HSE06@PBE run on GeS, sheet, +1.5% uniaxial strain along a shortest lattice vector, other dimensions held finished: ionization energy = 5.60 eV
HSE06@PBE run on SnSSe, sheet, ε = +2.4% along the shortest lattice translation, zero transverse strain (remark: doubtful) finished: ionization energy = 6.95 eV
r²SCAN run on PtHf4S8TeSe, sheet, both in-plane lattice constants changed by +0.75% finished: ionization energy = 5.40 eV
LDA run on Ge2SSe, sheet finished: ionization energy = 4.63 eV